At the r²SCAN+rVV10 level, amorphous Ge39S61 (remark: a learned potential made the glass; its conductivities tend to be high) shows a 300 K min. thermal conductivity (Cahill-Pohl) of 0.41 W/mK, a high-temperature limit of the Cahill-Pohl minimum thermal conductivity of 0.42 W/mK, a longitudinal speed of sound of 3.12 km s⁻¹ and a transverse elastic wave velocity of 1.77 km s⁻¹.
At the r²SCAN+rVV10 level, amorphous Ge25Si22Se53 (at.%) (remark: a learned potential made the glass; its conductivities tend to be high) shows a 300 K min. thermal conductivity (Cahill-Pohl) of 0.36 W/mK, a high-temperature limit of the Cahill-Pohl minimum thermal conductivity of 0.37 W/mK, a longitudinal speed of sound of 2.87 km s⁻¹ and a transverse elastic wave velocity of 1.61 km s⁻¹.
At the r²SCAN+rVV10 level, amorphous Sn67In24Zn9 oxide (remark: a learned potential made the glass) shows a 300 K min. thermal conductivity (Cahill-Pohl) of 0.95 W/mK, a high-temperature limit of the Cahill-Pohl minimum thermal conductivity of 1.1 W/mK, a longitudinal speed of sound of 5.20 km s⁻¹ and a transverse elastic wave velocity of 2.65 km s⁻¹.
At the hybrid DFT (HSE06) level, In-site Ni (Ni_In) in amorphous In40O60 (at.%) (mean of the individual site values) (remark: this method failed its lab check; a learned potential made the glass) shows an effective electron–electron correlation energy U (charge state 0) of 0.44 eV.
At the hybrid DFT (HSE06) level, C at an interstitial site (C(i)) in a-In–Ga–Zn–O (14.3 at.% In, 14.3 at.% Ga, 14.3 at.% Zn and 57.1 at.% O) (remark: this method failed its lab check; a learned potential made the glass; often metastable) shows a σ[ε(+2/0)] over sites, level referenced to the VBM of 0.35 eV.
According to r²SCAN+rVV10, amorphous (HfO2)0.974(Nb2O5)0.026 (remark: a learned potential made the glass) has an average Born effective charge of Hf of 5.08 e, an average Born effective charge of Nb of 5.62 e and an average Born effective charge of O of -2.52 e.
At the r²SCAN+rVV10 level, amorphous (PbO)0.545(Nb2O5)0.164(HfO2)0.242(Bi2O3)0.048 (remark: a learned potential made the glass) shows a specific heat capacity in the harmonic approximation at 500 K of 0.307 J/(g K) and a specific heat capacity in the harmonic approximation at 600 K of 0.315 J/(g K).
At the r²SCAN+rVV10 level, amorphous (SiO2)0.592(Al2O3)0.275(B2O3)0.134 (remark: a learned potential made the glass) shows a mass density of 2.401 g/cm^3, a modulus of elasticity in tension of 77.132 GPa, an average number of nearest neighbors per cation of 3.916, a mean bond length ⟨d⟩ of 1.650 angstrom and a formation energy of -2.942 eV/atom.
According to DFT (r2SCAN), amorphous Ti60Si40 (at.%) (remark: a learned potential made the glass; this method failed its lab check) has a total thermal conductivity k (100 K) of 1.67 W/mK, a total thermal conductivity k (150 K) of 2.39 W/mK, a total thermal conductivity k (200 K) of 3.04 W/mK, a total thermal conductivity k (250 K) of 3.66 W/mK, a total thermal conductivity k (400 K) of 5.47 W/mK and a total thermal conductivity k (500 K) of 6.67 W/mK.
At the r²SCAN with HSE06's shift level, amorphous Al0.58B0.42O1.018N0.321 (remark: a learned potential made the glass) shows a theoretical E_Tauc of 5.440 eV and a RI at 633 nm of 1.724.
At the r²SCAN+rVV10 level, amorphous Hf85Y15 oxide (remark: a learned potential made the glass) shows an optical relative permittivity ε_opt of 4.33 and a total static dielectric constant of 20.1.
According to r²SCAN+rVV10, amorphous Ge10Sb29Se61 (at.%) (remark: a learned potential made the glass) has an optical relative permittivity ε_opt of 9.46 and a total static dielectric constant of 23.9.